Computed values

crystal, space group, system, theory, remark, result
"a-InGaZnO4 (low density, 4.75 g/cc)", -, "O atom (bonded to 1 Ga and 2 Zn; 3.51 Å from the defect) at an O vacancy holding one H (charge +1; as H on metal; the missing O was bonded to 1 Ga and 2 Zn; nearest metals Ga at 1.8 Å, Zn at 2.1 Å, Zn at 2.8 Å, In at 3.1 Å and Ga at 3.7 Å)", DFT (r2SCAN), such values missed their lab check; a learned potential made the glass, ¹⁷O NMR quadrupolar coupling parameter C_Q 4.57 MHz; ηQ 0.68
polar Pca2₁ phase of HfO2 with 6.25 cat.% Sc and F on 3.12% of anion sites, -, "stress-free, one quasi-random Hf30Sc2O62F2 cell, single domain, axis 1 the long one and 3 along the polarization as counted from fluorite", DFT (LDA), not checked against measurements, C44 94 GPa; C55 99 GPa; C66 138 GPa
tetragonal ZrO2 (P42/nmc) whose cation sites are 6.25% La and 3.12% Ti and whose O sites are 1.56% vacant for charge compensation, -, "stress-free, one quasi-random Zr29La2TiO63 cell", r2SCAN+rVV10, -, volume/cation 34.15 Å3
the aqueous cleavage of the Si-N bond of SiF3-NHSiH3 (a cluster model of silicon nitride) by NH2OH (by its O), -, "3 further explicit waters, etchant at 1 mol/L, associative path", DLPNO-CCSD(T)/CBS//B3LYP-D4 plus ωB97M-V/SMD solvation, "this method missed its lab check; in ωB97M-V/SMD it lies below a neighboring minimum, so is no barrier from that side", free energy of the fifth transition state (hydrogen transfer) with respect to the isolated reactants at 25 °C -5.6 kJ mol⁻¹
amorphous In-Ga-Zn-O (In:Ga:Zn = 5:1:6), -, "In atom (bonded to 6 O; 2.66 Å from the defect) at interstitial H (charge +1; as a hydroxyl; nearest metals Zn at 2.2 Å, Zn at 2.5 Å, In at 2.6 Å, In at 2.7 Å and Ga at 2.9 Å)", LAK on r2SCAN geometries, "such values missed their lab check, which had only other elements; a learned potential made the glass", ¹¹⁵In quadrupole coupling C_Q (eQV_zz/h) 144 MHz
α-quartz SiO2, P3221, "Al_Si, charge +1, spin 1, about C2 symmetry, nucleus: Si with 4 O at 1.59 to 1.69 Å, 1.69 Å from the atom with the most spin, mean of 2 alike", r2SCAN on HSE06 geometries, "HSE06, which gave the structure, may spread the hole too far", Voronoi spin population of the atom -0.014 electrons
beta-Si3N4, P63/m, "Y_Si, charge +1, spin 1, about Cs symmetry", r2SCAN on HSE06 geometries, such values missed their lab check; not corrected for spin contamination, axial ZFS DSS from the spin-spin interaction alone 34271 MHz; magnitude of the zero-field splitting parameter E (spin-spin contribution only) 192 MHz
"TiN(111), with a full layer of O in the places of the next N, and H on one O in three", -, "reaction O-H* + Ru(EtCp)2 → O-Ru(EtCp)* + EtCpH (Ru(EtCp)2 = bis(ethylcyclopentadienyl)ruthenium), 0.93 nm² cell", r2SCAN+rVV10, -, newly formed Ru-O bond length in the product 2.21 Å